monoclinic Hf0.5Zr0.5O2 (P21/c) alloyed with Ce at 12.5% of the metal sites, film constrained in plane to the (001) net of the polar phase, biaxially strained by 0%, own lowest-energy orientation, alloy modeled by one Hf14Zr14Ce4O64 SQS | r2SCAN (remark: not checked against measurements) | minimum pseudocubic lattice parameter 5.105 Å | middle pseudocubic lattice parameter 5.305 Å | max(apc, bpc, cpc) 5.347 Å
Pbca-ZrO2 (antipolar orthorhombic polymorph), epitaxially strained to the (001) plane of the polar phase at -2% biaxial strain, in its own lowest-energy orientation | r2SCAN (remark: not checked against measurements) | minimum pseudocubic lattice parameter 4.970 Å | middle pseudocubic lattice parameter 5.180 Å | max(apc, bpc, cpc) 5.275 Å
antipolar Pbca-HfO2 with 6.25% of the host cations replaced by aluminum and 1.56% of the oxygen sites left vacant to compensate, film constrained in plane to the (001) net of the polar phase, biaxially strained by -2%, own lowest-energy orientation, alloy modeled by one Hf30Al2O63 SQS | LDA (remark: not checked against measurements) | minimum pseudocubic lattice parameter 4.859 Å | middle pseudocubic lattice parameter 5.063 Å | max(apc, bpc, cpc) 5.151 Å
tetragonal (P42/nmc) HfO2 with Be on 3.12% of the cation sites and compensating vacancies on 1.56% of the O sites, clamped to the polar phase's (001) plane at 0% biaxial strain, in its own lowest orientation, one quasi-random Hf31BeO63 cell | r2SCAN (remark: not checked against measurements; the tetragonal cell is distorted, and is tetragonal only on average) | minimum pseudocubic lattice parameter 5.045 Å | middle pseudocubic lattice parameter 5.059 Å | max(apc, bpc, cpc) 5.248 Å
Pca2₁ Hf0.5Zr0.5O2 with 6.25% Y on cation sites, compensated by vacancies on 1.56% of O sites, film constrained in plane to the (111) net of the polar phase, biaxially strained by +1%, own lowest-energy orientation, alloy modeled by one Hf15Zr15Y2O63 SQS | PBEsol (remark: not checked against measurements) | minimum pseudocubic lattice parameter 5.071 Å | middle pseudocubic lattice parameter 5.105 Å | max(apc, bpc, cpc) 5.270 Å
tetragonal (P42/nmc) HfO2 with Ca on 3.12% of the cation sites, compensating vacancies on 1.56% of the O sites and uncompensated vacancies on 1.56% of the O sites, stress-free, one quasi-random Hf31CaO62 cell | r2SCAN+rVV10 (remark: not checked against measurements; the tetragonal cell is distorted, and is tetragonal only on average) | minimum pseudocubic lattice parameter 5.063 Å | middle pseudocubic lattice parameter 5.072 Å | max(apc, bpc, cpc) 5.158 Å
tetragonal P42/nmc HfO2 co-doped with Sc on 3.12% of cation sites and F on 1.56% of anion sites, relaxed lattice parameters and positions (zero stress), one Hf31ScO63F SQS, no configurational averaging | LDA (remark: not checked against measurements) | minimum pseudocubic lattice parameter 5.005 Å | middle pseudocubic lattice parameter 5.005 Å | max(apc, bpc, cpc) 5.102 Å
antipolar orthorhombic Hf0.5Zr0.5O2 (space group Pbca) in which lanthanum and yttrium substitute for 3.12% and 3.12% of the cations, respectively, and 1.56% of the oxygen sites are left empty to compensate, relaxed lattice parameters and positions (zero stress), one Hf15Zr15LaYO63 SQS, no configurational averaging | r2SCAN+rVV10 (remark: not checked against measurements) | minimum pseudocubic lattice parameter 5.029 Å | middle pseudocubic lattice parameter 5.099 Å | max(apc, bpc, cpc) 5.261 Å
polar orthorhombic (Pca21) HfO2 with Ba on 3.12% of the cation sites and compensating vacancies on 1.56% of the O sites, clamped to the polar phase's (001) plane at -1% biaxial strain, in its own lowest orientation, one quasi-random Hf31BaO63 cell | r2SCAN+rVV10 (remark: not checked against measurements) | minimum pseudocubic lattice parameter 4.969 Å | middle pseudocubic lattice parameter 5.103 Å | max(apc, bpc, cpc) 5.200 Å
monoclinic Hf0.5Zr0.5O2 (P21/c) alloyed with Sn at 6.25% of the metal sites, film constrained in plane to the (001) net of the polar phase, biaxially strained by -2%, own lowest-energy orientation, alloy modeled by one Hf15Zr15Sn2O64 SQS | LDA (remark: not checked against measurements) | minimum pseudocubic lattice parameter 4.896 Å | middle pseudocubic lattice parameter 5.097 Å | max(apc, bpc, cpc) 5.310 Å
antipolar orthorhombic (Pbca) HfO2 doped with 12.5 cat.% Te, relaxed lattice parameters and positions (zero stress), one Hf28Te4O64 SQS, no configurational averaging | LDA (remark: not checked against measurements) | minimum pseudocubic lattice parameter 4.987 Å | middle pseudocubic lattice parameter 5.038 Å | max(apc, bpc, cpc) 5.211 Å
antipolar orthorhombic (Pbca) HfO2 doped with 25 cat.% Ce, relaxed lattice parameters and positions (zero stress), one Hf24Ce8O64 SQS, no configurational averaging | r2SCAN+rVV10 | minimum pseudocubic lattice parameter 5.122 Å | middle pseudocubic lattice parameter 5.156 Å | max(apc, bpc, cpc) 5.297 Å
polar orthorhombic Hf0.5Zr0.5O2 (space group 29) with a cation-site Ti fraction of 6.25%, film constrained in plane to the (111) net of the polar phase, biaxially strained by +1%, own lowest-energy orientation, alloy modeled by one Hf15Zr15Ti2O64 SQS | PBEsol (remark: not checked against measurements) | minimum pseudocubic lattice parameter 5.031 Å | middle pseudocubic lattice parameter 5.055 Å | max(apc, bpc, cpc) 5.265 Å
Pca2₁ ZrO2 with 3.12% Ca on cation sites, compensated by vacancies on 1.56% of O sites, film constrained in plane to the (111) net of the polar phase, biaxially strained by +3%, own lowest-energy orientation, alloy modeled by one Zr31CaO63 SQS | LDA (remark: not checked against measurements) | minimum pseudocubic lattice parameter 5.084 Å | middle pseudocubic lattice parameter 5.092 Å | max(apc, bpc, cpc) 5.264 Å
tetragonal (P42/nmc) HfO2 with Zr on 50% of the cation sites, stress-free, one quasi-random Hf16Zr16O64 cell | LDA | minimum pseudocubic lattice parameter 5.017 Å | middle pseudocubic lattice parameter 5.017 Å | max(apc, bpc, cpc) 5.107 Å
monoclinic (P21/c) HfO2 with Al on 3.12% of the cation sites and F on 1.56% of the anion sites, stress-free, one quasi-random Hf31AlO63F cell | HSE06 (remark: not checked against measurements) | minimum pseudocubic lattice parameter 5.121 Å | middle pseudocubic lattice parameter 5.156 Å | max(apc, bpc, cpc) 5.310 Å
La,Al-codoped t-Hf0.5Zr0.5O2 (P42/nmc) with 3.12% La and 3.12% Al on the cation sublattice and 1.56% of O sites vacant for charge compensation, relaxed lattice parameters and positions (zero stress), one Hf15Zr15LaAlO63 SQS, no configurational averaging | HSE06 (remark: not checked against measurements; the tetragonal cell is distorted, and is tetragonal only on average) | minimum pseudocubic lattice parameter 5.092 Å | middle pseudocubic lattice parameter 5.114 Å | max(apc, bpc, cpc) 5.132 Å
antipolar orthorhombic (Pbca) ZrO2 with Sm on 12.5% of the cation sites and compensating vacancies on 3.12% of the O sites, stress-free, one quasi-random Zr28Sm4O62 cell | PBEsol (remark: not checked against measurements) | minimum pseudocubic lattice parameter 5.104 Å | middle pseudocubic lattice parameter 5.149 Å | max(apc, bpc, cpc) 5.233 Å
Pbca-HfO2 (antipolar orthorhombic polymorph), epitaxially strained to the (001) plane of the polar phase at -3% biaxial strain, in its own lowest-energy orientation | LDA (remark: not checked against measurements) | minimum pseudocubic lattice parameter 4.828 Å | middle pseudocubic lattice parameter 5.027 Å | max(apc, bpc, cpc) 5.219 Å
orthorhombic Pbcn Hf0.5Zr0.5O2, film constrained in plane to the (001) net of the polar phase, biaxially strained by -2%, own lowest-energy orientation, alloy modeled by one Hf16Zr16O64 SQS | r2SCAN+rVV10 (remark: not checked against measurements) | minimum pseudocubic lattice parameter 4.939 Å | middle pseudocubic lattice parameter 5.145 Å | max(apc, bpc, cpc) 5.724 Å
antipolar orthorhombic (Pbca) HfO2 doped with 9.38 cat.% Ti, relaxed lattice parameters and positions (zero stress), one Hf29Ti3O64 SQS, no configurational averaging | PBEsol (remark: not checked against measurements) | minimum pseudocubic lattice parameter 4.962 Å | middle pseudocubic lattice parameter 5.024 Å | max(apc, bpc, cpc) 5.195 Å
Ce-doped tetragonal ZrO2 (P42/nmc) with 12.5% of the cation sites substituted, film constrained in plane to the (001) net of the polar phase, biaxially strained by 0%, own lowest-energy orientation, alloy modeled by one Zr28Ce4O64 SQS | LDA (remark: not checked against measurements) | minimum pseudocubic lattice parameter 5.060 Å | middle pseudocubic lattice parameter 5.068 Å | max(apc, bpc, cpc) 5.243 Å
t-phase HfO2 (P42/nmc) with 6.25% In (cation-site basis) and 1.56% compensating O vacancies (O-site basis), film constrained in plane to the (001) net of the polar phase, biaxially strained by -2%, own lowest-energy orientation, alloy modeled by one Hf30In2O63 SQS | r2SCAN (remark: not checked against measurements; the tetragonal cell is distorted, and is tetragonal only on average) | minimum pseudocubic lattice parameter 4.939 Å | middle pseudocubic lattice parameter 5.143 Å | max(apc, bpc, cpc) 5.147 Å
t-phase ZrO2 (P42/nmc) with 3.12% Ba (cation-site basis) and 1.56% compensating O vacancies (O-site basis), film constrained in plane to the (111) net of the polar phase, biaxially strained by +3%, own lowest-energy orientation, alloy modeled by one Zr31BaO63 SQS | PBEsol (remark: not checked against measurements; the tetragonal cell is distorted, and is tetragonal only on average) | minimum pseudocubic lattice parameter 5.156 Å | middle pseudocubic lattice parameter 5.172 Å | max(apc, bpc, cpc) 5.237 Å
tetragonal (P42/nmc) Hf0.5Zr0.5O2 with Nb on 12.5% of the cation sites and N on 6.25% of the anion sites, stress-free, one quasi-random Hf14Zr14Nb4O60N4 cell | r2SCAN (remark: not checked against measurements) | minimum pseudocubic lattice parameter 5.074 Å | middle pseudocubic lattice parameter 5.076 Å | max(apc, bpc, cpc) 5.246 Å
calcium-doped Hf0.5Zr0.5O2, monoclinic P21/c polymorph, 3.12% cation-site substitution, 1.56% of O sites vacant as compensation, film constrained in plane to the (001) net of the polar phase, biaxially strained by -3%, own lowest-energy orientation, alloy modeled by one Zr16Hf15CaO63 SQS | PBEsol (remark: not checked against measurements) | minimum pseudocubic lattice parameter 4.888 Å | middle pseudocubic lattice parameter 5.088 Å | max(apc, bpc, cpc) 5.416 Å
tetragonal (P42/nmc) ZrO2 with Al on 6.25% of the cation sites, compensating vacancies on 1.56% of the O sites and uncompensated vacancies on 3.12% of the O sites, stress-free, one quasi-random Zr30Al2O61 cell | r2SCAN (remark: not checked against measurements) | minimum pseudocubic lattice parameter 5.065 Å | middle pseudocubic lattice parameter 5.066 Å | max(apc, bpc, cpc) 5.194 Å
t-phase HfO2 (P42/nmc) with 6.25% Cd (cation-site basis) and 3.12% compensating O vacancies (O-site basis), relaxed lattice parameters and positions (zero stress), one Hf30Cd2O62 SQS, no configurational averaging | r2SCAN (remark: not checked against measurements; the tetragonal cell is distorted, and is tetragonal only on average) | minimum pseudocubic lattice parameter 5.100 Å | middle pseudocubic lattice parameter 5.101 Å | max(apc, bpc, cpc) 5.145 Å
(Si, Sn)-codoped t-ZrO2 (P42/nmc) with dopants on 6.25% and 6.25% of cation sites, respectively, relaxed lattice parameters and positions (zero stress), one Zr28Si2Sn2O64 SQS, no configurational averaging | r2SCAN+rVV10 (remark: not checked against measurements; the tetragonal cell is distorted, and is tetragonal only on average) | minimum pseudocubic lattice parameter 5.054 Å | middle pseudocubic lattice parameter 5.064 Å | max(apc, bpc, cpc) 5.253 Å
(Gd, Nb) co-doped monoclinic HfO2 (P21/c) with 6.25% Gd and 6.25% Nb on the cation sites, relaxed lattice parameters and positions (zero stress), one Hf28Gd2Nb2O64 SQS, no configurational averaging | HSE06 (remark: not checked against measurements) | minimum pseudocubic lattice parameter 5.141 Å | middle pseudocubic lattice parameter 5.188 Å | max(apc, bpc, cpc) 5.320 Å
antipolar Pbca-HfO2 with 12.5% of the host cations replaced by gadolinium and 3.12% of the oxygen sites left vacant to compensate, relaxed lattice parameters and positions (zero stress), one Hf28Gd4O62 SQS, no configurational averaging | PBEsol (remark: not checked against measurements) | minimum pseudocubic lattice parameter 5.048 Å | middle pseudocubic lattice parameter 5.114 Å | max(apc, bpc, cpc) 5.249 Å
lutetium-doped HfO2, monoclinic P21/c polymorph, 18.8% cation-site substitution, 4.69% of O sites vacant as compensation, relaxed lattice parameters and positions (zero stress), one Hf26Lu6O61 SQS, no configurational averaging | PBEsol (remark: not checked against measurements) | minimum pseudocubic lattice parameter 5.159 Å | middle pseudocubic lattice parameter 5.182 Å | max(apc, bpc, cpc) 5.305 Å